Rb4AuBr3 (space group Cmmm, No. 65), neutral gold vacancy, periodic cell with 32 atoms | DFT (PBEsol) | total spin magnetic moment of the cell: 1 μB | largest local magnetic moment (spin contribution): 0.021 μB
MgCdZn8Te10 (space group P1, No. 1), neutral zinc vacancy (site 2 of 8), periodic cell with 40 atoms | DD-r²SCANH (remark: doubtful) | total spin magnetic moment of the cell: 0.500 μB | largest local magnetic moment (spin contribution): 0.194 μB